First-principles data

the study of doping limits (r²SCAN, against HSE06's band edges) predicts that wurtz-stannite Li2CdSnS4 has a depth of the n-type pinning level below the bottom of the conduction band of 0.58 eV, a p-type dopability limit above the valence band edge of 1.01 eV and a larger of the doping-limit offsets EC − E_lim(n) and E_lim(p) − EV of 1.01 eV.
r²SCAN+rVV10 gives Cu2CdSiSe4 (No. 121) a ΔEf of -0.46 eV/atom.
r²SCANh gives CaCu2V2O8 (P21/c) a calculated band-gap energy of 2.74 eV.
r²SCAN+rVV10 gives Ti5Te4 (I4/m) (no spin) a density ρ of 6.49 g/cm3, a cohesive energy per atom of 4.63 eV/atom and a total DOS at the Fermi energy of 0.677 per eV per atom.
r²SCAN+rVV10 gives CaAg2Bi2 (No. 63) a net magnetic moment μ of 0.00 μB/atom.
DFT (r2SCAN) predicts that V5Se8 (No. 12) has a bulk modulus of 64 GPa.
DFT (r2SCAN) predicts that an ordered Cd0.2Zn0.8O(100) slab (No. 119) has a surface energy γ of 1.07 J m⁻².
DFT (r2SCAN) predicts that the (210) surface of davemaoite (CaSiO3) (No. 221) has a surface energy γ of 1.03 J m⁻².
HSE06, as a correction to r²SCAN+rVV10 gives a CaPbI4(100) slab (No. 12) a HSE06 ionisation potential (IP) of 6.49 eV and an EA (HSE06, most stable surface) of 3.17 eV.
the study of adsorption in the RPA (on RPBE's orbitals and structures) predicts that the (311) surface of Re2Rh (Cmcm) (sites: 2) has an energy of on-top OH relative to the most favourable alternative site in the random-phase approximation of 0.13 eV.
DFT (r2SCAN) gives 4H-BaMnO3 (P63/mmc) a calculated band-gap energy of 2.35 eV.
HSE06+D3 gives CdAsP (No. 24) a ΔEf of -0.08 eV/atom.